4-atom tin cluster on the (111) surface of copper, unreacted with the surface by DFT (PBEsol) (remark: the same calculation in r2SCAN+rVV10 missed its lab check; a larger cell may hold a lower, longer shape) → energy of the heaped or upright form less the flat-lying form 1.07 eV